First-principles data

OH-terminated amorphous HfO2 (6.7 OH nm⁻²), reaction O-H* + Hf(NMe2)4 → O-Hf(NMe2)3* + HNMe2 (Hf(NMe2)4 = tetrakis(dimethylamido)hafnium) at a full inhibitor layer of butanethiol (bound by BuSH + OH* → C4H9S* + H2O; 3.3 per nm²), less one molecule per cell,, A = 1.19 nm² per cell; r2SCAN+rVV10 (remark: an unconfirmed saddle; one patch of a glass that a learned potential made); reacting H-N distance at the transition state: 1.50 Å; reacting Hf-O distance at the transition state: 2.27 Å; reacting O-H distance at the transition state: 1.09 Å; reacting Hf-N distance at the transition state: 2.18 Å
Cu2O(100) surface bearing 5.6 bridging OH groups per nm², representing the native oxide of copper, reaction O-H* + Hf(NMe2)4 → O-Hf(NMe2)3* + HNMe2 (Hf(NMe2)4 = tetrakis(dimethylamido)hafnium) at a full inhibitor layer of 3-hexyne (bound by hexyne + H* → C6H11*; 2.8 per nm²), less one molecule per cell,, A = 1.43 nm² per cell; r2SCAN+rVV10; reacting H-N distance at the transition state: 1.12 Å; reacting Hf-O distance at the transition state: 3.03 Å; reacting O-H distance at the transition state: 1.40 Å; reacting Hf-N distance at the transition state: 2.21 Å
OH-terminated amorphous TiO2 (4.1 OH nm⁻²), reaction O-H* + Hf(NMe2)4 → O-Hf(NMe2)3* + HNMe2 (Hf(NMe2)4 = tetrakis(dimethylamido)hafnium) at a full inhibitor layer of 3-hexyne (bound by hexyne + H* → C6H11*; 2.7 per nm²), A = 1.46 nm² per cell; r2SCAN+rVV10 (remark: an unconfirmed saddle; one patch of a glass that a learned potential made); reacting H-N distance at the transition state: 1.45 Å; reacting Hf-O distance at the transition state: 3.28 Å; reacting O-H distance at the transition state: 1.16 Å; reacting Hf-N distance at the transition state: 2.68 Å
methylated amorphous SiO2 with 2.8 × 10¹⁴ Si-CH3/cm² and 1.4 × 10¹⁴ OH/cm² (SiOCH model), reaction O-H* + Ta(NtBu)(NMe2)3 → O-Ta(NtBu)(NMe2)2* + HNMe2 (Ta(NtBu)(NMe2)3 = (tert-butylimido)tris(dimethylamido)tantalum) at a full inhibitor layer of (dimethylamino)trimethylsilane (bound by SiMe3(NMe2) + H* → SiC3H9* + C2H7N; 0.7 per nm²), A = 1.45 nm² per cell; r2SCAN+rVV10 (remark: one patch of a glass that a learned potential made; the slab may have a lower form); reacting H-N distance at the transition state: 1.27 Å; reacting Ta-O distance at the transition state: 3.02 Å; reacting O-H distance at the transition state: 1.21 Å; reacting Ta-N distance at the transition state: 2.16 Å